Calculated properties

clean Si(100)-p(2×2) with buckled dimers, band of the symmetric N-C stretch of CH3 bonded to N (mixed with the rock of CH3 bonded to N; Si-N stretch of N bonded to two C and Si; one mode per cell) at the reacting site after the step SiMe3(NMe2) → SiMe3* + NMe2*, in-plane cell area of 1.2 nm² | r²SCAN+rVV10 (remark: the product may have lower forms) | harmonic wavenumber 999 cm⁻¹ | harmonic vibrational frequency upon H-to-D isotopic substitution 849 cm⁻¹